Simulation summary

V_As near the HfO2/GaAs(110) interface, 5.0 Å into the GaAs from interface 1, the upper (110) face of GaAs against HfO2, at a site bonded to 4 Ga | DFT-HSE06 (remark: one site in one model; one charge is only metastable; this method missed its lab check) | defect transition level above the valence band of GaAs for charge +2 → +1, without lattice relaxation after the transition: 0.50 eV | Franck-Condon shift in the final state of the +2 → +1 charge transition: 0.81 eV | ΔQ between the relaxed geometries of charge states +2 and +1: 13.1 amu^½ Å